DFT results

With HSEsol, we obtain for SrCd7Zn8Te12Se4 (#1) a calculated energy gap of 1.70 eV.
Calculations on ZrNbSi (#62) (temperature: 1600) with PET-MAD yield a thermal expansion anisotropy (α_max − α_min along the cell axes) from 300 K to 1600 K in MD with a universal potential of 5.6 10⁻⁶/K.
Calculations on CrVO4-III with r2SCAN+U yield a bulk modulus B_0 of 109 GPa. Experimentally, CrVO4 (Cmcm) has a bulk modulus of 63 GPa (CrVO4-type).
Calculations on YZrSb (#139) with r2SCAN+rVV10 yield a density ρ of 6.65 g/cc, an E_hull (compound itself excluded from the hull) of 14 meV/atom, a crystal binding energy relative to isolated atoms of 5.33 eV/atom and an electronic DOS g(E_F) of 0.93 per eV per atom.
With DFT-r2SCAN, we obtain for Ca2LaAg3 (#65) an average volume per atom of 25.8 Å³/atom.
Calculations on La2Cu15Zn2 (#166) (slab: large) with DFT-r2SCAN yield an OH adsorption energy (r2SCAN) of -1.57 eV.
Calculations on Ti4Cu2In5 (#139) with DFT-r2SCAN yield an average volume per atom of 18.6 Å³/atom.
With r2SCAN+rVV10, we obtain for the (110) surface plane of triclinic CaGe2O5 an EA (semi-local DFT) of 3.74 eV and a semi-local DFT ionization potential (IP) of 7.26 eV.